DFT results

Si3N4 (β phase) (10-10), bare prior to replacing 2 N with 3 O (0.8 per square nanometre), recoil ejection of SiO from the surface, single trajectory, E_recoil = 14.74 eV, SiO with its bridging ligands kicked collectively along the outward normal, 3 Si–N + 1 O–Si bonds to the surface, Si depth 1.21 Å below the top atom, cell area 1.32 nm², 0 K by r2SCAN molecular dynamics -> max. SiO restoring force 9.62 eV/Å, SiO rise at max. force 0.71 angstrom, θ of ejected SiO (from the normal, on clearing the surface) 14 degrees, tangential translational energy of the SiO fragment as it breaks free of the surface 0.07 eV, kinetic energy of SiO in its center-of-mass frame as it clears the surface 0.20 eV, kinetic energy in the slab upon escape of the SiO species 3.06 eV